compound; symmetry; system; method; remark; result
transition state of the gas-phase ligand exchange Ru(acac)2(CO)2 + Si2H6 → RuH(acac)(CO)2 + CH3C(O)CHC(CH3)OSiH2SiH3; -; "singlet path; acac: acetylacetonate"; ωB97X-D3(BJ); -; "Si-O distance (forming bond) 1.92 Å; Si-O Mayer bond order (forming bond) 0.53"
gas-phase dissociation Mo(EtCp)(CO)2 → Mo(CO)2 + EtCp; -; -; PBE0-D3(BJ)//ωB97X-D3(BJ); "not checked against measurements; a ground state's spin is unsure"; bond dissociation energy at 0 K 4.31 eV
interstitial Cl in amorphous In2O3; -; at a site where it rests at charge -1 as a chloride ion, with Cl bonded to In at 2.67 Å, In at 2.84 Å, In at 2.87 Å, In at 2.88 Å, Fermi level at the conduction band minimum, against ½Cl2; HISS; "a learned potential made the glass; not checked against measurements; one site in one model"; formation energy (charge -1) -1.00 eV
bare Mo(110); -; "reaction MoCl5 → MoCl5* (between the inhibitors) at a full inhibitor layer of butanethiol (bound by BuSH → C4H9S* + ½ H2; 5.9 per nm²), 1.54 nm² cell, gas at 10 Pa"; transition-state theory on r²SCAN+rVV10; "not checked against measurements; each molecule is taken to wait as the bound ion; from a constrained structure, not a true saddle; the adsorbed precursor is ionized, so this holds only at about one per cell; the inhibitors move aside, over an unknown barrier; the top may be a constrained point on the way into the layer; with estimated vibrations"; "log10 of the prefactor of the reaction from the adsorbed state in s⁻¹ (400 °C) 12.4; log10 of the rate constant of the reaction from the adsorbed state in s⁻¹ (400 °C) -7.6"
MoCl₅ adsorbed on Si(111)-(1×1)-H with monolayer H termination of the top Si atoms; -; molecular adsorption, coverage 0.87 nm⁻²; r²SCAN+rVV10; the gap nearly closes, so it's sensitive to the cell and method; "deformation energy of the surface 0.01 eV; deformation energy of the adsorbate 0.02 eV; interaction energy of the deformed adsorbate and surface -0.53 eV; nonlocal dispersion term of the adsorption energy -0.29 eV; zero-point energy change on adsorption 0.01 eV; highest harmonic wavenumber of the adsorbate 443 cm-1"
Mo(HBr)(NH)_ads → Mo(NH)_ads + HBr_ads on Mo₂N(001) (β phase, Mo/N surface termination); -; -; rev-vdW-DF2; "this method puts whole depositions too far uphill; the program warned about an electronic state"; reaction energy (each species adsorbed separately) 0.18 eV
4H-SiC; P63mc; Zn on Si's site, in its lowest form at each charge; HSE06 hybrid DFT; not checked against measurements; "relaxation volume (charge -1, Fermi level at the valence band top) 5.5 Å³; relaxation volume (charge -1, Fermi level at the conduction band bottom) 5.1 Å³; slope of the formation energy with tensile biaxial strain in the (001) plane (charge -1, Fermi level at the valence band top) -86 meV/%; slope of the formation energy with tensile strain under uniaxial stress along [100] (charge -1, Fermi level at the valence band top, minimum over orientations) -70 meV/%; slope of the formation energy with tensile strain under uniaxial stress along [100] (charge -1, Fermi level at the valence band top, maximum over orientations) -16 meV/%"
cyclo[CH2CH2CHCHCH] adsorbed on Mo/Si-terminated tetragonal MoSi2(110); -; -; rev-vdW-DF2; this method missed its lab check; formation energy (against CH4(g) and H2(g)) 4.01 eV
gaseous MnH(CO)4; -; name: tetracarbonylhydridomanganese; ωB97M-V//ωB97X-D3(BJ); "not checked against measurements; far from the other functionals; a ground state's spin is unsure"; adiabatic ionization energy 7.67 eV
gas-phase reaction Hhfac → CF3C(OH)CHCO + CF3; -; Hhfac: hexafluoroacetylacetone (enol), hfac: hexafluoroacetylacetonate; a collision-limit estimate on ωB97M-V//PBE0-D3(BJ) with Lindemann falloff; not checked against measurements; log10 of an upper bound on the rate constant in s⁻¹ (300 °C, in 100 Pa of N2) -13.2
tetragonal (P42/nmc) HfO2; -; clamped to the polar phase's (111) plane at -1% biaxial strain, in its own lowest orientation; r²SCAN+rVV10; "this method missed its lab check; functionals disagree widely"; "mean static permittivity (at fixed strain) 152.1; static permittivity normal to the film (at fixed strain, with its fourfold axis at about 55° to the film's normal) 274.0; lowest principal static permittivity (at fixed strain) 16.7; middle principal static permittivity (at fixed strain) 56.3; highest principal static permittivity (at fixed strain) 383.3"
a-In–Ga–Zn–O with cation ratio In:Ga:Zn = 2:3:1; -; O atom (bonded to 2 In, 1 Ga and 1 Zn at 1.83 to 2.46 Å), undefected host, quenched structure no. 1; LAK on r²SCAN geometries; "such values missed their lab check; a learned potential made the glass; the sign means little, as η is near 1"; quadrupole coupling C_Q of ¹⁷O 3.10 MHz
Gd-substituted wurtzite Ga₀.₇₅Sc₀.₂₅N (12.5% cation-site substitution); -; relaxed lattice parameters and positions (zero stress), one Ga₃₀Sc₁₂Gd₆N₄₈ SQS, no configurational averaging; r²SCAN+rVV10; -; "mean Bader charge of Ga 1.62 e; mean Bader charge of Gd 1.89 e; mean Bader charge of Sc 1.89 e; mean Bader charge of N -1.73 e"
fcc Li; -; -; RPBE; not checked against measurements; squared Drude plasma energy 43.4 eV²
tetragonal GeO₂; -; V_Ge, charge -2, spin 1, about Ci symmetry, nucleus: O with 2 Ge at 1.77 to 1.78 Å, 2.77 Å from the atom with the most spin, mean of 2 alike; HSE06 hybrid DFT; -; "principal ¹⁷O hyperfine value (smallest in size) -1.65 MHz; principal ¹⁷O hyperfine value (middle in size) -2.21 MHz; principal ¹⁷O hyperfine value (largest in size) -6.90 MHz; core-polarization part of the isotropic ¹⁷O hyperfine coupling 1.30 MHz"
w-AlN; -; O_N–Y_Al complex, most favourable atomic arrangement for each defect charge; r2SCAN meta-GGA; not checked against measurements; "lowest principal value of the elastic dipole (positive if it expands the crystal) (charge +1, Fermi level at the valence band top) 11.1 eV; middle principal value of the elastic dipole (positive if it expands the crystal) (charge +1, Fermi level at the valence band top) 14.1 eV; highest principal value of the elastic dipole (positive if it expands the crystal) (charge +1, Fermi level at the valence band top) 17.8 eV"
zinc-blende Si₀.₅Ge₀.₅; -; Hᵢ–Oᵢ complex, an ordered alloy, charge +1, atom: Ge with 1 O at 1.94 Å and 3 Si at 2.36 to 2.39 Å, 1.9 Å from the defect; r²SCAN ΔSCF; "such values missed their lab check; one k-point can split like atoms by about 0.3 eV; it made Ge-O's shifts about four times too small"; core-level Ge 2p binding-energy shift (relative to the perfect crystal) 1.04 eV
amorphous In-Zn mixed oxide with a molar In-to-Zn ratio of 5:1; -; "Zn atom (bonded to 4 O; 3.15 Å from the defect) at an O vacancy holding one H (charge +1; as H on metal; the missing O was bonded to 4 In and 1 Zn; nearest metals Zn at 1.9 Å, In at 2.4 Å, In at 2.6 Å, In at 2.8 Å and In at 2.8 Å)"; LAK on r²SCAN geometries; "such values missed their lab check; a learned potential made the glass"; quadrupole coupling C_Q of ⁶⁷Zn -22.1 MHz
AbbA BccB-stacked parallel GaSe bilayer; -; registry given bottom first, anions in caps; optB86b-vdW; not checked against measurements; "electrostatic potential step (vacuum above minus below) -24.3 mV; interlayer shear mode of rigid layers 13.5 cm-1; interlayer breathing mode of rigid layers 25.0 cm-1; mean electrostatic potential at the upper layer's atoms minus the lower's -24.7 mV"
CH₂CCHCCH on Al-terminated θ-CuAl₂(001); -; -; rev-vdW-DF2; this method missed its lab check; "adsorption energy (negative if bound) -3.44 eV; formation energy (against CH4(g) and H2(g)) 5.93 eV"
the gas-phase reaction Ge(dmamp)2 + H2O → Ge(OH)(dmamp) + Hdmamp; -; dmamp: 1-dimethylamino-2-methyl-2-propoxo; PBE0-D3(BJ); -; "magnitude of the transition state's imaginary frequency 774 cm-1; O-H distance in the transition state (breaking bond) 1.253 Å; Ge-O distance in the transition state (breaking bond) 2.119 Å; O-H distance in the transition state (forming bond) 1.165 Å; Ge-O distance in the transition state (forming bond) 2.089 Å"
the gas-phase silylation WH2Cp2 + SiH4 → WH(SiH3)Cp2 + H2; -; -; transition-state theory with Eckart tunneling on r²SCAN-D4//ωB97X-D3(BJ); not checked against measurements; "log10 of the rate constant in cm³ molecule⁻¹ s⁻¹ (100 °C, high-pressure limit) -40.5; log10 of the rate constant in cm³ molecule⁻¹ s⁻¹ (200 °C, high-pressure limit) -34.9; log10 of the rate constant in cm³ molecule⁻¹ s⁻¹ (300 °C, high-pressure limit) -31.2; log10 of the rate constant in cm³ molecule⁻¹ s⁻¹ (400 °C, high-pressure limit) -28.6"
PdYGe; Imm2; r2SCAN-relaxed structure, a < c < b; LAK; -; "product ρλ of resistivity and mean free path (constant mean free path, along a) 14.4 ×10⁻¹⁶ Ω m²; product ρλ of resistivity and mean free path (constant mean free path, along b) 48.4 ×10⁻¹⁶ Ω m²; product ρλ of resistivity and mean free path (constant mean free path, along c) 41.3 ×10⁻¹⁶ Ω m²; product ρλ of resistivity and mean free path (constant mean free path, from the conductivity's mean over directions) 26.2 ×10⁻¹⁶ Ω m²"
bare Pnma-NiSi(010) (shortest cell edge along b); -; "Si atom (in SiH2; bonded to 2 H, and to 2 Si of the surface) of reacted SiH2I2 (split into SiH2 (on Ni and Si), I (on Ni) and I (on Si)), adsorbate coverage of 0.89 per nm²"; RPBE ΔSCF on r²SCAN+rVV10 geometries; "not checked against measurements; the thin slab distorts; the surface is metastable, as it has a lower form; other products may be lower"; core-level Si 2p3/2 binding-energy shift (relative to Si bonded to 2 H and 2 I in gaseous SiH2I2, after adding the adsorbate-free surface's work function) -3.67 eV